Q: What does scalar-relativistic MP2 give for an isolated neutral K–Ru atom pair (state: lowest found, energy reference: free atoms) (remark: not checked against measurements)?
A: The V(r = 1.3 Å) is 29.35 eV, the V(r = 1.4 Å) is 18.47 eV, the V(r = 1.5 Å) is 11.11 eV, the V(r = 1.6 Å) is 6.460 eV, the V(r = 2 Å) is 0.951 eV and the V(r = 2.2 Å) is 0.124 eV.